the gas-phase ion-pair formation e⁻ + Al(Me-amd) → Al⁺ + Me-amd⁻ + e⁻ (Me-amd: N,N'-dimethylacetamidinato) was studied in r²SCAN-D4//ωB97X-D3(BJ) (remark: not checked against measurements), where its thermodynamic threshold (T = 0 K) equals 8.76 eV.